First-principles data

[HSE06 on r²SCAN geometries] InGaZnO4 (amorphous, low density, 4.75 g/cm³), O atom (bonded to 2 Ga and 1 Zn; 2.79 Å from the defect) at an O vacancy holding one H (charge +1; as H on metal; the missing O was bonded to 2 In and 1 Ga; nearest metals Ga at 1.7 Å, In at 2.0 Å, In at 2.4 Å, Ga at 3.3 Å and Zn at 3.8 Å) (remark: such values missed their lab check; a learned potential made the glass): C_Q(¹⁷O) = 5.59 MHz
[B2GP-PLYP-D3(BJ)//ωB97X-D3(BJ)] gas-phase ion-pair formation e⁻ + WOCl4(NCMe) → WOCl4⁻ + MeCN⁺ + e⁻, NCMe: acetonitrile (remark: not checked against measurements): thermochemical threshold Eth(0 K) = 9.34 eV